First-principles data

crystal	system	theory	remark	NQCC C_Q for ¹⁷O [MHz]	electric field gradient asymmetry parameter
amorphous InZnO_x (In/Zn = 2/1)	O atom (bonded to 2 In and 2 Zn; 3.41 Å from the defect) at interstitial H (charge -1; as a hydroxyl; nearest metals Zn at 2.2 Å, In at 2.3 Å, In at 2.4 Å, In at 2.6 Å and Zn at 2.7 Å)	DFT (r2SCAN)	such values missed their lab check; a learned potential made the glass; it may ionize in a larger cell; metals trap two of the electrons, and in HSE06 such forms are almost never as stable as charge +1; includes a lasting rearrangement of the glass	-1.98	0.26